Cd$_{2}$ZnTe$_{3}$ (I$\bar{4}$m2, #119); LDA; computed E$_{gap}$: 0.41 eV
ordered Sn$_{0.5}$Si$_{0.5}$O$_{2}$ (P2, #3), -3% strain applied along the [010] axis; PBE0@PBE; computed E$_{gap}$: 4.69 eV
CuYS$_{2}$ (I$\bar{4}$2d, #122); PBEsol; computed E$_{gap}$: 1.35 eV
ordered W$_{0.25}$Mo$_{0.75}$Se$_{0.25}$Te$_{1.75}$ (P3m1, #156), (0001) in-plane biaxial strain of -1.5%; optB88-vdW; computed E$_{gap}$: 0.61 eV